Simulation summary

Q: What does r2SCAN give for TiSiO4 (titanium orthosilicate) in #82?
A: The formation energy is -3.09 eV/atom.

Q: What does HSEsol give for the strontium silver bromide SrAg2Br4 in #12?
A: The formation energy is -1.24 eV/atom.

Experimentally, Ni3S2 (hexagonal, R32) has a formation enthalpy of -216.3 kJ/mol (298 K).
Q: What does r2SCAN give for Ni3S2 (trinickel disulfide) in #167?
A: The formation energy is -0.28 eV/atom.

Task: estimate the r2SCAN result for the cesium nickel antimonide Cs2NiSb2 in #62.
Answer: formation energy -0.43 eV/atom

Q: What does r2SCAN give for the cesium tantalum sulfide Cs3TaS4 in #36?
A: The formation energy is -1.51 eV/atom.

Q: What does HSEsol give for Ge3Te2S4 in Fdd2?
A: The formation energy is -0.25 eV/atom.

Task: estimate the r2SCAN result for the barium silver fluoride BaAgF6 in #12.
Answer: formation energy -2.25 eV/atom

Task: estimate the r2SCAN result for the rhodium niobium oxide RhNbO4 in #74.
Answer: formation energy -2.05 eV/atom

Task: estimate the r2SCAN+U+rVV10 result for the chromium vanadium oxide CrVO5 in #85.
Answer: formation energy -1.99 eV/atom

Q: What does r2SCAN give for CdS2O7 (cadmium disulfate) in #5?
A: The formation energy is -1.40 eV/atom.

Q: What does PBE give for intermetallic LaBeAl in #187?
A: The formation energy is -0.12 eV/atom.

Q: What does r2SCAN+D4 give for the gallium tungsten chloride GaWCl6 in #6?
A: The formation energy is -1.18 eV/atom.

Task: estimate the r2SCAN result for the tungsten iron nickel silicide W2FeNiSi2 in #63.
Answer: formation energy -0.30 eV/atom

Q: What does r2SCAN give for ordered Mg0.5Zn0.5O in #156?
A: The formation energy is -2.22 eV/atom.

Q: What does r2SCAN give for intermetallic CoNi2Al4 in #123?
A: The formation energy is -0.50 eV/atom.

Q: What does r2SCAN give for the lithium scandium sulfide Li5ScS4 in #166 (NSP calculation)?
A: The formation energy is -1.65 eV/atom.